First-principles data

When tetragonal Ta3Pb (space group #121) (under biaxial strain of -1.5% in the (110) plane) is calculated with r2SCAN+rVV10, the DOS within ~0.4 eV of E_F is 0.533 states/eV per atom.
We ran r2SCAN on cubic FeF3 (space group #221) (90-degree spiral spin configuration) and found that its magnetization M is 0.0 μB/atom.
We ran PET-OMAD-S+D3(BJ) (machine-learned potential) on Rb2CaSnTe4 (space group I-42m) and found that its V/N is 33 Å^3/atom.
We ran r2SCAN on potarite (PdHg) and found that its DOS within ~0.2 eV of E_F is 0.259 states/eV per atom and its mean Fermi speed is 10.34 10⁵ m/s.